Compound & Space group & System & Method & Remark & Result \\
\hline
LaMn2Ge2N & Cmmm & -1% biaxial strain in the (001) plane & r²SCAN & - & magnetic moment per atom 0.0 μ_B/atom \\
Co2Al3 & P-3m1 & - & HISS & - & electronic density of states near the Fermi level (within about 0.2 eV) 0.521 states/eV per atom; Voigt–Reuss–Hill shear modulus 84.43 GPa; Young's modulus (Voigt–Reuss–Hill average) 216.3 GPa; elastic modulus C$_{11}$ 280.1 GPa; elastic modulus C$_{12}$ 115.0 GPa; elastic modulus C$_{13}$ 93.24 GPa \\
orthorhombic indium gallium aluminum phosphide InGaAlP$_3$ & No. 25 & - & GGA-PBEsol & - & longitudinal acoustic velocity (polycrystalline average) 5.923 km/s; shear sound speed (polycrystalline) 3.312 km/s; Debye characteristic temperature from elastic data 392.5 K \\
triclinic ordered Nb$_4$Mo$_{0.5}$W$_{0.5}$ & No. 2 & - & PET-OMat-S (machine-learned potential) & - & shear sound speed (polycrystalline) 1.502 km/s; Debye characteristic temperature from elastic data 195.2 K \\
orthorhombic intermetallic YCu$_3$Al$_2$ & No. 65 & - & PET-MAD-S 1.6 (machine-learned potential) & - & minimum optical phonon frequency ω$_{min}$ at the Γ point (imaginary modes negative) 87.74 cm⁻¹ \\
rhombohedral PbSnAlNaO$_6$ & No. 146 & - & MACE-MPA-0 (machine-learned potential) & - & elastic modulus C$_{44}$ 63.67 GPa; maximum zone-centre phonon frequency ω$_{max}$ of the modelled cell 630.6 cm⁻¹; formation energy referenced to the R3 phases of NaAlPb$_2$O$_6$ and NaAlSn$_2$O$_6$ -8.258 meV/atom; isotropic Poisson ratio (VRH) 0.266; longitudinal acoustic velocity (polycrystalline average) 5.737 km/s; shear sound speed (polycrystalline) 3.240 km/s \\
orthorhombic Ni$_2$LaSbAs & No. 63 & - & PET-OMat-S (machine-learned potential) & - & minimum optical phonon frequency ω$_{min}$ at the Γ point (imaginary modes negative) -48.83 cm⁻¹ \\
monoclinic Ge$_2$TiF$_8$ & No. 12 & - & rVV10 & - & average Ge-site bond length (5 nearest neighbors) 2.197 Å \\
rhombohedral LaCsTeSe & No. 160 & - & r²SCAN & - & formation energy per atom -1.9 eV/atom \\
cubic iron selenide Fe$_3$Se$_4$ & No. 227 & - & r²SCAN & not the ground state; doubtful & longitudinal acoustic velocity (polycrystalline average) 4.186 km/s; shear sound speed (polycrystalline) 1.971 km/s; Debye characteristic temperature from elastic data 242.3 K \\
hexagonal intermetallic SrIn$_2$Ag$_3$ & No. 191 & - & r²SCAN & - & crystallographic density D$_x$ 7.555 g cm⁻³; mean nearest-neighbour distance 2.960 Å; cell length a 5.959 Å; cell parameter along the c axis 4.581 Å; average In-site bond length (6 nearest neighbors) 2.864 Å \\
PSe2 & C2 & - & r2SCAN+D4 & - & atomic volume 27 Å^3/atom \\